Calculated properties

When Ga substituting for Cd (site 1 of 2) in ordered Mg₀.₂₅Cd₀.₅Zn₀.₂₅O in P3m1, #156 (1 in 8) is calculated with PET-OMat-S (machine-learned potential), the ΔE_sub is -1.8 eV.
We ran PET-OMAD-S (machine-learned potential) on Ru₂Ir in C2/m, #12 and found that its ΔEf is 0.0 eV/atom.
We ran PBEsol on ordered Zr₂In₀.₅Al₀.₅N in P6̄m2, #187 (under -2% of biaxial strain in the (0001) plane) and found that its density of electronic states g(E) within roughly 0.4 eV on either side of the Fermi level is 0.374 states/eV per atom.
We ran PBE on Mn₂AgAl in P4/mmm, #123 (remark: not the ground state; doubtful) and found that its K0 is 86 GPa.